{"compound": "Sc8As4S3", "space_group": "C2/m", "system": "In substituting for Sc (next to 3 As and 2 S), 12.5% In", "method": "WC", "density of states within about 0.4 eV of the Fermi level [states/eV per atom]": 0.381}
{"compound": "intermetallic ScMn3Ni8", "space_group": "P3m1", "system": "cobalt-for-nickel substitution (CoNi) (site 1 of 4), 1 in 24", "method": "r²SCAN", "density of states within about 0.4 eV of the Fermi level [states/eV per atom]": 0.761, "spin polarisation near the Fermi level [%]": -49.52, "net spin moment of the cell [μB]": 49.18, "largest spin moment on one atom [μB]": 4.018}
{"compound": "intermetallic ZrMnIr", "space_group": "C2/m", "system": "rhenium-for-manganese substitution (ReMn), 1 in 12", "method": "HSEsol", "density of states within about 0.4 eV of the Fermi level [states/eV per atom]": 0.598, "spin polarisation near the Fermi level [%]": -1.06, "net spin moment of the cell [μB]": 2.79, "largest spin moment on one atom [μB]": 3.662}
{"compound": "PtSi2 (platinum silicide)", "space_group": "Pnnm", "system": "tin-for-platinum substitution (SnPt), 1 in 8", "method": "r²SCAN", "density of states within about 0.4 eV of the Fermi level [states/eV per atom]": 0.256}
{"compound": "Mg3Sc6O (magnesium scandium oxide)", "space_group": "R-3m", "method": "v2-sregTM", "density of states within about 0.4 eV of the Fermi level [states/eV per atom]": 1.295}
{"compound": "TaSn2SSe5", "space_group": "Cm", "system": "neutral Se vacancy (site 3 of 5), 27-atom cell", "method": "N12", "density of states within about 0.4 eV of the Fermi level [states/eV per atom]": 0.321}
{"compound": "NbSn2PtS8", "space_group": "P2/m", "method": "HSE06+D3(BJ)", "density of states within about 0.4 eV of the Fermi level [states/eV per atom]": 0.216}
{"compound": "MgInAl", "space_group": "I4mm", "system": "neutral Mg-on-Al antisite, 27-atom cell", "method": "HISS", "density of states within about 0.4 eV of the Fermi level [states/eV per atom]": 0.372}